First-principles data

rSCAN predicts that LaCuN (P42/mmc) has a calculated Eg of 0.00 eV.
DFT-PBEsol predicts that Gd2MnFe2 (Immm) has a frequency of the lowest Γ-point optical mode (negative values denote imaginary frequencies) of 99.74 cm-1.
DFT-r2SCAN predicts that CoCuSn2 (P-3m1) has a volume of 17.6 A^3/atom.
DFT-PBEsol gives CaZn3SSe3 (P3m1) an E_f of -0.89 eV atom⁻¹.
PET-OMat-S (machine-learned potential) predicts that Mg2CdSc6Hg3 (Cmmm) (keeping the Mg2CdSc6Zn3 lattice) (remark: without LO-TO splitting) has a maximum zone-center phonon frequency (no LO-TO splitting) of 288 cm-1.
HSE06+BSE gives Mg2BeS3 (Cc) (shear strain of +4.5% between the [010] and [001] directions) a refractive index at 589 nm including excitonic effects of 2.364.
DFT-HSE06 predicts that ZrMoSe3Te (P3m1) (+0.5% biaxial strain in the (0001) plane) has a mean density of states in a window of roughly ±0.2 eV centred on EF of 0.224 states/eV per atom.
r2SCAN+SOC gives HfTiZnGa (I-4m2) an E_f of -0.36 eV atom⁻¹.
optB88-vdW predicts that HfAg5 (P4/mmm) has a mean density of states in a window of roughly ±0.2 eV centred on EF of 0.547 states/eV per atom, a VRH shear modulus G of 24.70 GPa, a VRH Young's modulus of 68.08 GPa, an elastic constant C11 of 121.6 GPa, an elastic constant C12 of 75.35 GPa and an elastic constant C13 of 81.54 GPa.
DFT-r2SCAN gives Sr4Li3AgAs4 (Imm2) (remark: doubtful) a me* of 0.40 m_0.
DFT-PBEsol predicts that HfMnCoRh (F-43m) has a mean density of states in a window of roughly ±0.2 eV centred on EF of 0.531 states/eV per atom, a Fermi-surface average of vF of 3.124 10⁵ m/s, a spin polarization P close to the Fermi level of 9.53 %, a VRH shear modulus G of 57.94 GPa, a VRH Young's modulus of 157.3 GPa and an elastic constant C11 of 224.1 GPa.
r2SCAN+SOC gives TiIr7 (Fm-3m) (-1% biaxial strain in the (001) plane) a volume of 14.1 A^3/atom.
DFT-r2SCAN gives CdSnPSb (I212121) a volume of 29.9 A^3/atom.
DFT-r2SCAN gives TiRuCu (I4mm) a ρ_calc of 8.551 g/cm^3, a mean nearest-neighbour (NN) spacing of 2.591 Å, a unit-cell parameter a of 3.117 Å, a length of lattice vector c of 8.492 Å and an average nearest-neighbor distance at the 10-coordinate Ti site of 2.656 Å.
Stillinger-Weber (force field) predicts that ordered Hg0.8Zn0.2S0.2Se0.8 (R3m) has an elastic constant C44 of 17.49 GPa, an isotropic Poisson ratio (VRH) of 0.338, a polycrystalline longitudinal elastic wave velocity vl of 3.340 km s⁻¹, a vt (polycrystal) of 1.653 km s⁻¹ and an elastic Debye temperature θD of 185.7 K.
DFT-r2SCAN predicts that ordered BeHg0.5Zn0.5Se2 (Cm) has a volume of 21.4 A^3/atom.
DFT-HSE06 gives NbCo3Al2 (P4/mmm) a mean density of states in a window of roughly ±0.4 eV centred on EF of 0.350 states/eV per atom.
OFR2 gives ordered CaS0.5Se0.5 (R-3m) (biaxially strained by -0.75% in the (0001) plane) a volume of 23.6 A^3/atom.
DFT-HSE06 gives SrGe2Bi (P4/mmm) a calculated Eg of 0.00 eV.
As measured, unstrained MgSe (zinc blende, F-43m) has a band gap of 4.05 eV (300 K). DFT-PBEsol predicts that rock-salt magnesium selenide (Fm-3m) (-4.5% [111] uniaxial strain, lateral dimensions fixed) has a calculated Eg of 1.51 eV.
MACE-MPA-0 (machine-learned potential) gives La3Si2N3O4 (I-4m2) a K0 of 176 GPa.
DFT-HSE06 gives Ca2ZrMnO6 (Fm-3m) (remark: not the ground state) a largest atomic spin magnetic moment of 2.669 μ_B.
DFT-r2SCAN gives MgY2Ag (Fm-3m) a unit-cell parameter a of 7.425 Å, a ρ_calc of 5.029 g/cm^3 and a mean nearest-neighbour (NN) spacing of 3.215 Å.
DFT (LDA) gives yttrium orthoaluminate (YAlO3) (P3m1) a me* of 0.39 m_0.
DFT-HSE06 gives KNa2Au3P2 (R-3m) (remark: without LO-TO splitting) a maximum zone-center phonon frequency (no LO-TO splitting) of 359 cm-1.
DFT-HSE06 gives PtNiSi2 (Pmn21) (remark: doubtful: it includes the strain energy of another functional's geometry) an E_f of -0.65 eV atom⁻¹.
DFT-r2SCAN gives Ge3C (P3m1) a ρ_calc of 5.117 g/cm^3, a mean nearest-neighbour (NN) spacing of 2.167 Å, a unit-cell parameter a of 3.779 Å, a length of lattice vector c of 12.06 Å and an average nearest-neighbor distance at the 4-coordinate C site of 2.158 Å.
DFT-r2SCAN predicts that Mg2Sc2Cu (I4/mmm) has a mean density of states in a window of roughly ±0.2 eV centred on EF of 0.637 states/eV per atom.
DFT-PBEsol predicts that InAl3P3Sb (Pmm2) (+3% biaxial strain in the (001) plane) has a frequency of the lowest Γ-point optical mode (negative values denote imaginary frequencies) of 63.43 cm-1.
DFT-r2SCAN gives Ba4SeTe3 (Pmmm) (at 6 GPa) a volume of 36.8 A^3/atom.
WC gives rock-salt zinc selenide a mean density of states in a window of roughly ±0.2 eV centred on EF of 0.310 states/eV per atom and a Fermi-surface average of vF of 4.438 10⁵ m/s.
PET-OMAD-S+D3(BJ) (machine-learned potential) gives CaHgZnS3 (P3m1) (remark: without LO-TO splitting) a maximum zone-center phonon frequency (no LO-TO splitting) of 351 cm-1.